Simulation summary

RPBE on r²SCAN+rVV10 geometries predicts that (0001)-oriented wurtzite Ga0.67Sc0.33N between short-circuited nitrogen-terminated VN(111) electrodes (8 cation layers thick, ordered alloy with minority cations in zigzag chains, rock-salt VN strained to match the film, abrupt interfaces, single domain) (remark: not checked against measurements; an electrode reconstructed) has an E⊥ in the film (normal to the film plane, negative if opposing P) of -1.9 MV/cm.
PBEsol on r²SCAN+rVV10 geometries predicts that a RuAl(110)/Pca2_1-Hf0.5Zr0.5O2(001)/RuAl(110) heterostructure under short-circuit boundary conditions (8 cation planes thick, ordered alloy, CsCl-type RuAl strained to fit the film, abrupt single-domain model, polarization counted from cubic fluorite, with 1 O added for each outermost cation at its top interface, polarized away from the top interface) (remark: not checked against measurements; an electrode reconstructed) has an E⊥ in the film (normal to the film plane, negative if opposing P) of 0.4 MV/cm.
TASK on r²SCAN+rVV10 geometries predicts that a shorted Al0.86B0.14N thin-film capacitor (wurtzite structure, (0001) orientation) with WN(0001) electrodes terminated by tungsten (8 cation layers, ordered alloy with the minority cation in zigzag chains, NiAs-structure WN electrodes strained to the film's in-plane lattice, single domain) (remark: not checked against measurements; the electrode is strained by up to 5.5%; an interface reacted) has an E⊥ in the film (normal to the film plane, negative if opposing P) of 1.7 MV/cm.
TASK on r²SCAN+rVV10 geometries gives a short-circuited Mo(110)/Hf0.5Zr0.5O2(001)/Mo(110) capacitor with a polar Pca2_1 film (8 cation planes thick, ordered alloy, bcc Mo strained to fit the film, abrupt single-domain model, polarization counted from cubic fluorite, with Ti in place of all the outermost cations at its top interface, polarized away from the top interface) (remark: not checked against measurements) an E⊥ in the film (normal to the film plane, negative if opposing P) of 2.4 MV/cm.